Simulation summary

We ran DFT-LDA on Sn2Ge3Se4Te in I4mm and found that its energy of formation is -0.3 eV/atom.
We ran PBE+U on Gd3Cu2Ga7 in R-3m and found that its energy of formation is -0.5 eV/atom.
We ran DFT (PBEsol) on CsSrI3 in Pm-3m, No. 221 and found that its energy of formation is -1.8 eV/atom.
We ran optB88-vdW on Ti3HfCN3 in R3m, No. 160 and found that its energy of formation is -1.8 eV/atom.
When NbW6 in C2/m, No. 12 is calculated with PET-OMAD-S (machine-learned potential), the energy of formation is 0.0 eV/atom.
When Hf2WTi2N5 in Imm2, No. 44 is calculated with DFT (PBEsol) (remark: doubtful: it includes the strain energy of another functional's geometry), the energy of formation is -1.6 eV/atom.
We ran DFT (PBE) on Ga2AlN3 in P63mc, No. 186 and found that its energy of formation is -0.7 eV/atom.
When CuIn in R-3m, No. 166 is calculated with DFT (PBE), the energy of formation is 0.2 eV/atom.
When Sr2HfZrO6 in I4/m, No. 87 is calculated with DFT-LDA, the energy of formation is -3.7 eV/atom.
We ran PET-OMat-S (machine-learned potential) on Mn2As in P4/nmm and found that its energy of formation is -0.2 eV/atom.
We ran PET-MAD-S 1.6 (machine-learned potential) on Ta2NbWRu4 in P4mm and found that its energy of formation is -0.2 eV/atom.
When In3GaP4 in Pm is calculated with DFT (PBE), the energy of formation is -0.3 eV/atom.
When TiSnTe4 in P2/m, No. 10 is calculated with MACE-MPA-0 (machine-learned potential) (remark: doubtful: it includes the strain energy of another functional's geometry), the energy of formation is -0.4 eV/atom.
When WMoN3F3 in Cm, No. 8 is calculated with rev-vdW-DF2, the energy of formation is -1.1 eV/atom.
We ran MACE-MPA-0 (machine-learned potential) on AuPO2 in R-3m and found that its energy of formation is -0.4 eV/atom.
When SiGe in P3m1, No. 156 is calculated with DFT (PBEsol), the energy of formation is 0.0 eV/atom.